DFT results

We ran PET-OMat-S+D3(BJ) (machine-learned potential) on Ga4As2PBi (space group P-42m) and found that its cell volume per atom is 24.3 Å³ per atom.
When hafnium tungsten nitride (HfWN2) (space group P-6) is calculated with PET-MAD-S 1.6 (machine-learned potential), the cell volume per atom is 11.5 Å³ per atom.
We ran DFT-r2SCAN on CeNi2As2 (space group P4/nmm) and found that its cell volume per atom is 16.3 Å³ per atom.
We ran MACE-MPA-0 (machine-learned potential) on intermetallic PdNi2Sn4 (space group R-3m) and found that its cell volume per atom is 19.8 Å³ per atom.
When intermetallic Ni2AgCuIn8 (space group P422) is calculated with MACE-MPA-0 (machine-learned potential), the cell volume per atom is 20.2 Å³ per atom.
When iridium sulfide (Ir3S8) (space group R-3) is calculated with DFT-PBEsol, the cell volume per atom is 16.2 Å³ per atom.
When intermetallic VFe2Pd6 (space group Fmmm) is calculated with MACE-MPA-0 (machine-learned potential), the cell volume per atom is 14.5 Å³ per atom.
We ran DFT-HSE06 on potassium manganese mercury chloride (K2MnHgCl6) (space group P-1) (remark: not the ground state) and found that its cell volume per atom is 27.5 Å³ per atom.